{"compound": "stannite-type copper zinc tin selenide", "system": "under biaxial strain of +0.5% in the (100) plane", "method": "HSEsol", "calculated smallest direct gap [eV]": 0.380, "lab value": "unstrained Cu2ZnSnSe4 (kesterite, I-4): band gap 1.0 eV (approximate value)"}
{"compound": "4H-carborundum", "space_group": "P6_3mc, No. 186", "system": "+3.6% biaxial (0001) strain at constant perpendicular cell length", "method": "DFT (PBE)", "static permittivity": 11.0, "lab value": "SiC (4H, P63mc): static permittivity 10 (298 K, undoped)"}
{"compound": "YNiSi3", "space_group": "Cmmm", "method": "DFT (PBE)", "remark": "doubtful", "density of states within about 0.2 eV of the Fermi level [states/eV per atom]": 0.272}
{"compound": "Cu5NiSn2", "space_group": "Amm2, No. 38", "system": "under biaxial strain of -1% in the (010) plane", "method": "r2SCAN meta-GGA", "volume [Å³ per atom]": 13.7}
{"compound": "FeCoNi2", "space_group": "Pmm2, No. 25", "method": "DFT (PBE)", "energy of formation [eV per atom]": -0.07}
{"compound": "YGa5N6", "space_group": "Cm, No. 8", "method": "DFT (PBE)", "mean electron mass [electron masses]": 0.18}
{"compound": "Mo6CuPt", "space_group": "Pm-3", "method": "MACE-MPA-0 (machine-learned potential)", "bulk modulus [GPa]": 297}
{"compound": "InAl2P3", "space_group": "P3m1, No. 156", "system": "+1% strain applied along the [1-100] axis", "method": "GFN1-xTB (tight binding)", "volume [Å³ per atom]": 23.2}
{"compound": "GeSb2S4", "space_group": "R-3m", "method": "DFT-LDA", "remark": "doubtful: it includes the strain energy of another functional's geometry", "energy of formation [eV per atom]": -0.20}
{"compound": "zinc-blende mercury(II) telluride", "method": "DFT (PBE)", "longitudinal speed of sound in a polycrystal [km/s]": 2.657, "transverse speed of sound in a polycrystal [km/s]": 1.337, "elastic Debye temperature [K]": 134.3, "lab value": "longitudinal speed of sound 2.76 km/s (298 K), Debye temperature 138 K"}
{"compound": "NbSnO4", "space_group": "Cmmm", "system": "at 9 GPa", "method": "DFT (PBEsol)", "volume [Å³ per atom]": 11.6}
{"compound": "SiO2", "space_group": "I41/amd", "system": "+4.5% biaxial strain in the (100) plane, other dimensions held", "method": "BKS (force field)", "energy relative to the unstrained cell [meV/atom]": 77.72, "mean in-plane stress, positive in tension [GPa]": 30.00}
{"compound": "KRbCd2F6", "space_group": "Fm-3m, No. 225", "method": "DFT (PBE)", "remark": "doubtful; without LO-TO splitting", "top optical phonon [cm⁻¹]": 474}
{"compound": "Bi2AsSb3Se4Te5", "system": "atomically thin sheet, uniaxial ε = -2.4% along the shortest lattice translation", "method": "CHGNet 0.3.0 (machine-learned potential)", "energy relative to the unstrained cell [meV/atom]": 0.933, "uniaxial stress, positive in tension [N/m]": -0.172}
{"compound": "rhombohedral lithium metaniobate", "space_group": "R3c, No. 161", "system": "[1-100]–[0001] shear strain: +6.75%", "method": "DFT (PBEsol)", "calculated band gap [eV]": 3.33, "lab value": "LiNbO3 (R3c): optical gap 3.72 eV (single crystal, undoped)"}
{"compound": "InGaO3 II", "system": "under biaxial strain of -1.5% in the (11-20) plane", "method": "GLLB-SC", "remark": "doubtful", "hole mass (harmonic mean over directions) [m_e]": 1.677}